First-principles data

Task: estimate the vdW-DF3-opt2 result for Ba2NiZn [R3m].
Answer: density of states within about 0.2 eV of the Fermi level 0.791 states/eV per atom and mean Fermi velocity 3.032 10⁵ m/s